vdW-DF-C09 run on monoclinic LaZnC (#12) finished: density of states within about 0.4 eV of the Fermi level = 0.688 states/eV per atom
PBEsol run on Fe3Si (Fm-3m), Cu substituting for Si, 12.5% Cu finished: density of states within about 0.4 eV of the Fermi level = 0.987 states/eV per atom, spin polarisation near the Fermi level = 12.04 %, net spin moment of the cell = 39.78 μB, largest spin moment on one atom = 2.470 μB
PBEsol run on tetragonal SrCuSi3 (#107), Va_Sr^{0}, 25-atom supercell finished: density of states within about 0.4 eV of the Fermi level = 0.286 states/eV per atom
AM05 run on orthorhombic HfSc2Pt2Ag3 (#38) finished: density of states within about 0.4 eV of the Fermi level = 0.586 states/eV per atom
PBEsol run on Nb3B2 (P4/mbm), Al substituting for Nb (6-fold site), 1 in 18 finished: density of states within about 0.4 eV of the Fermi level = 0.344 states/eV per atom
r²SCAN run on cubic Mo3Ni (#223), Pd_Ni, on 1 of 8 sublattice sites finished: density of states within about 0.4 eV of the Fermi level = 1.039 states/eV per atom
MS-PBEl run on rhombohedral Nb2GaC (#160) finished: density of states within about 0.4 eV of the Fermi level = 0.355 states/eV per atom
optB88-vdW run on cubic Laves phase ScAl2 finished: density of states within about 0.4 eV of the Fermi level = 0.550 states/eV per atom
rSCAN run on MgAu5Al (P4/mmm), neutral Au vacancy (11-fold site), 28-atom cell finished: density of states within about 0.4 eV of the Fermi level = 0.287 states/eV per atom
r²SCAN run on monoclinic Ca2Ir2Al3 (#12), Ca_Al^{0} (next to 2 Al and 4 Ir), 28-atom supercell finished: density of states within about 0.4 eV of the Fermi level = 0.453 states/eV per atom
r²SCAN+SOC run on Ba2CuGe3 (Fmmm), neutral Cu-on-Ge antisite (site 1 of 2), 24-atom cell finished: density of states within about 0.4 eV of the Fermi level = 0.422 states/eV per atom
r²SCAN run on tetragonal Ca4AuBi3 (#123), Hg_Au, on 1 of 4 sublattice sites finished: density of states within about 0.4 eV of the Fermi level = 0.318 states/eV per atom
r²SCAN+SOC run on monoclinic MgSc2ZrO (#10) finished: density of states within about 0.4 eV of the Fermi level = 0.618 states/eV per atom
HISS run on tetragonal Ca3Co4Si4 (#121), Sb_Si, on 1 of 12 sublattice sites finished: density of states within about 0.4 eV of the Fermi level = 0.378 states/eV per atom
PBEsol run on Sn3SiGe4 (Pmm2) finished: density of states within about 0.4 eV of the Fermi level = 0.111 states/eV per atom
optB86b-vdW run on trigonal TiTa2V3C3 (#156), W_V (site 1 of 3), on 1 of 12 sublattice sites finished: density of states within about 0.4 eV of the Fermi level = 0.635 states/eV per atom